Calculated properties

| Formula | Case | Functional | Remark | Initial-state Zn 1s binding-energy shift (relative to its element's mean in the defect-free film) [eV] | Initial-state Zn 1s binding-energy shift (relative to the same atom without the defect) [eV] |
|---|---|---|---|---|---|
| low-density a-InGaZnO4 model with ρ = 5.53 g·cm⁻³ | Zn atom (bonded to 4 O; 2.68 Å from the defect) at an O vacancy holding two H (charge +2; as one H on metal and a hydroxyl; the missing O was bonded to 2 In and 1 Zn; nearest metals In at 2.1 Å, In at 2.1 Å, Zn at 2.6 Å, Zn at 3.6 Å and Zn at 3.6 Å) | r2SCAN | not checked against measurements; a learned potential made the glass; without the cell's charged background, about 0.2 eV higher per unit of positive charge; with the core hole its sign may differ | 0.52 | 0.15 |